1. Ba4Mn3O9 (space group Imm2): r²SCAN+U density 5.99 g/cm³, energy above competing phases 21 meV/atom
2. La3CoAl (space group R3): r²SCAN density 5.90 g/cm³, energy above competing phases 146 meV/atom, cohesive energy 4.11 eV/atom, states at Fermi level 0.89 per eV per atom
3. KBaOs2O6 (space group Fm-3m): r²SCAN density 8.71 g/cm³, energy above competing phases 72 meV/atom, cohesive energy 5.28 eV/atom, states at Fermi level 0.26 per eV per atom
4. Rb2MgSnSe4 (space group I-42m): HSE calculated band gap 2.95 eV
5. TlSrFe4O7 (space group R3m): r²SCAN magnetic moment 0.69 μB/atom
6. Ac3Pt4Ge4 (space group Pmmm): r²SCAN magnetic moment 0.00 μB/atom
7. CeNi2Bi2 (space group C2/m): GGA-PBE density 10.13 g/cm³, energy above competing phases 123 meV/atom, cohesive energy 4.10 eV/atom, states at Fermi level 1.28 per eV per atom
8. SrLu2ZrO6 (space group R3): r²SCAN electronic permittivity by r2SCAN 3.99
9. CeScS2 (space group R-3m): GGA-PBE volume 20.4 Å³/atom
10. Eu2H(BO3) (space group C2/m): r²SCAN+rVV10 magnetic moment 2.00 μB/atom
11. CsTlF3 (space group C2/m): HSE calculated band gap 3.44 eV
12. ErSF (space group P4/nmm): r²SCAN density 7.72 g/cm³, energy above competing phases -3 meV/atom [measured: density 7.63 g/cm³ (tetragonal PbFCl type, X-ray density)]